At the r2SCAN meta-GGA level, Sr2Ir5B4 (Fmmm) shows a reflectance (450 nm) of 45 %, a reflectance (550 nm) of 49 %, a reflectance (633 nm) of 49 % and a reflectance (650 nm) of 48 %.

According to r2SCAN meta-GGA, Pd₂Cu₂Au₇ (Immm) has a reflectance (450 nm) of 52 %, a reflectance (550 nm) of 58 %, a reflectance (633 nm) of 60 % and a reflectance (650 nm) of 61 %.

According to r2SCAN meta-GGA, NiCu₈Au₂ (C2/m) has a reflectance (450 nm) of 57 %, a reflectance (550 nm) of 65 %, a reflectance (633 nm) of 69 % and a reflectance (650 nm) of 70 %.

At the r²SCAN+rVV10 level, La₂AuSe (Cmcm) shows a reflectance (450 nm) of 26 %, a reflectance (550 nm) of 39 %, a reflectance (633 nm) of 51 % and a reflectance (650 nm) of 55 %.

According to r2SCAN meta-GGA, ScPd₂Au₈ (C2/m) has a reflectance (450 nm) of 56 %, a reflectance (550 nm) of 58 %, a reflectance (633 nm) of 59 % and a reflectance (650 nm) of 60 %.

At the r2SCAN meta-GGA level, SrPt₂Al₃ (C2/m) shows a reflectance (450 nm) of 45 %, a reflectance (550 nm) of 65 %, a reflectance (633 nm) of 70 % and a reflectance (650 nm) of 70 %.

According to r2SCAN meta-GGA, Y3CBi (Pm-3m) has a reflectance (450 nm) of 32 %, a reflectance (550 nm) of 28 %, a reflectance (633 nm) of 39 % and a reflectance (650 nm) of 43 %.

At the r2SCAN meta-GGA level, HfCo₄Pd (F4̄3m) shows a reflectance (450 nm) of 52 %, a reflectance (550 nm) of 56 %, a reflectance (633 nm) of 60 % and a reflectance (650 nm) of 63 %.

At the r2SCAN meta-GGA level, CuZn7 (P-6m2) shows a reflectance (450 nm) of 78 %, a reflectance (550 nm) of 72 %, a reflectance (633 nm) of 69 % and a reflectance (650 nm) of 68 %.

At the r2SCAN meta-GGA level, ordered Ba₀.₂Ca₀.₈Au (P4/mmm) shows a reflectance (450 nm) of 42 %, a reflectance (550 nm) of 32 %, a reflectance (633 nm) of 57 % and a reflectance (650 nm) of 62 %.

According to r2SCAN meta-GGA, SrCa₂Cu₂Ge₂ (R3̄m) has a reflectance (450 nm) of 55 %, a reflectance (550 nm) of 54 %, a reflectance (633 nm) of 47 % and a reflectance (650 nm) of 45 %.

At the r2SCAN meta-GGA level, ZnAl₃ (Pm3̄m) shows a reflectance (450 nm) of 88 %, a reflectance (550 nm) of 86 %, a reflectance (633 nm) of 81 % and a reflectance (650 nm) of 79 %.

At the r2SCAN meta-GGA level, La₆Mg₂₃ (Fm3̄m) shows a reflectance (450 nm) of 63 %, a reflectance (550 nm) of 68 %, a reflectance (633 nm) of 71 % and a reflectance (650 nm) of 71 %.

According to r2SCAN meta-GGA, SrAuGa (P6₃/mmc) has a reflectance (450 nm) of 56 %, a reflectance (550 nm) of 61 %, a reflectance (633 nm) of 64 % and a reflectance (650 nm) of 65 %.

At the r2SCAN meta-GGA level, Pd8PtGe2 (C2/m) shows a reflectance (450 nm) of 55 %, a reflectance (550 nm) of 59 %, a reflectance (633 nm) of 63 % and a reflectance (650 nm) of 64 %.

At the r2SCAN meta-GGA level, LaY3B24 (Pmmm) shows a reflectance (450 nm) of 27 %, a reflectance (550 nm) of 16 %, a reflectance (633 nm) of 6 % and a reflectance (650 nm) of 11 %.